Computed values

a Si dangling bond (backed by three O) near the interface of SiO2 on Si0.5Ge0.5(001) strained to Si, 3.6 Å into the amorphous SiO2 from interface 2, total charge 0, reaction: Si-H + H2O → Si-OH + H2 | RPBE + transition-state theory with a kT/h prefactor (remark: one path at one site in one model; an end point may not be fully relaxed; the products have a lower arrangement; not checked against measurements) | common logarithm of the zero-point-corrected back-reaction rate in s⁻¹ at 125 °C -10.2 | common logarithm of the zero-point-corrected back-reaction rate in s⁻¹ at 400 °C -0.5